Computed values

Ta5Rh29Pt6 (P-6m2) | PBEsol | net moment: 0.00 μB/atom
BiZnO2Cl (No. 11) | r2SCAN+rVV10 | volume: 17.7 Å³/atom
AgAsO3 (No. 182) | HSE06 | calculated least direct gap: 2.23 eV
MgP2 (P41212) | r2SCAN | electronic permittivity by r2SCAN: 6.88
Li2Mg12InGaS16 (No. 123) | r2SCAN | energy of formation: -1.52 eV/atom
BaSr2VO5 (No. 140) | HSE06 | calculated least direct gap: 2.57 eV
Na3TaO4 (No. 62) | r2SCAN+rVV10 | density: 4.99 g/cm³ | cohesive energy: 5.32 eV/atom
LiV6O7 (No. 148) | r2SCAN | net moment: 0.00 μB/atom
Ta5Ni21Pt5Te10 (I4) | r2SCAN | volume: 17.1 Å³/atom
K2Hf3Pd9As3P4 (10-2) (No. 6) | r2SCAN+rVV10 (remark: perhaps lowered by a distortion) | surface energy: 1.12 J/m2
BaHfAu2Ga2 (No. 187) | r2SCAN+rVV10 | net moment: 0.00 μB/atom
Li3Mg2Be2Al3S10 (No. 4) | r2SCAN | density: 2.10 g/cm³ | energy above competing phases: 42 meV/atom | cohesive energy: 4.23 eV/atom
NaTaN2 (No. 122) | r2SCAN | net moment: 0.00 μB/atom
Ca3Mn2(CN2)5 (C2/m), (51-1) surface, against: CdTe | HSE06, as a correction to r2SCAN+rVV10 | ionisation energy by HSE06: 4.87 eV | electron affinity by HSE06: 0.73 eV
RbNbSe2 (No. 62) | r2SCAN+rVV10 | energy of formation: -1.17 eV/atom
ZrWGe4 (10-12) (No. 181) | r2SCAN | work function: 4.57 eV
NaCuI2 (No. 156) | DD-r2SCANH with spin-orbit coupling | excess of the least direct gap over the band gap by DD-r2SCANH: 0.00 eV
Wadsley–Roth Nb9O21(PO4) (No. 82) | an optimally tuned hybrid (PBE-based) | tuned share of exact exchange at short range: 20.0 % | spread of the Wannier function that it's tuned on: 1.28 Å²
YbPtZnGa (Pnma), (001) surface | r2SCAN | adsorption energy of whole H2 in r2SCAN: -0.12 eV
NaMgSnPS (No. 186) | r2SCAN+rVV10 | net moment: 0.00 μB/atom
WN2 (No. 181), gap: own, wavelength: 1000, thickness: 500 | r2SCAN with independent particles and r2SCANh's gap, at long wavelengths | long-wave refractive index by independent particles: 2.84 | long-wave birefringence by independent particles: 0.127
Cs4Co2W2N7 (No. 2) | r2SCAN | volume: 22.1 Å³/atom
Hf3N (R-3m) | r2SCAN | net moment: 0.00 μB/atom
NaBa3Ge4 (No. 59) | r2SCAN | density: 4.79 g/cm³ | cohesive energy: 3.40 eV/atom | states at Fermi level: 0.395 per eV per atom